Simulation summary

IrSi (Pnma, orthorhombic), diffusion of interstitial N, at the highest saddle for diffusion in three dimensions, N next to 1 Si and 1 Ir, host Si displaced off the lattice sites / DFT (r2SCAN) / vibrational energy ħω of N in the fixed host (lower of two modes across the path): 31 meV / vibrational energy ħω of N in the fixed host (higher of two modes across the path): 126 meV
RhSi (Pnma, orthorhombic), interstitial N (N_i), most stable site, N next to 3 Si and 1 Rh / DFT (r2SCAN) / vibrational energy ħω of N in the fixed host (lowest of three modes): 62 meV / vibrational energy ħω of N in the fixed host (middle of three modes): 72 meV / vibrational energy ħω of N in the fixed host (highest of three modes): 96 meV
Ni3Si (Pm-3m, cubic), V_Si–N complex, N next to 1 Si and 4 Ni / DFT (r2SCAN) / vibrational energy ħω of N in the fixed host (lowest of three modes): 55 meV / vibrational energy ħω of N in the fixed host (middle of three modes): 80 meV / vibrational energy ħω of N in the fixed host (highest of three modes): 80 meV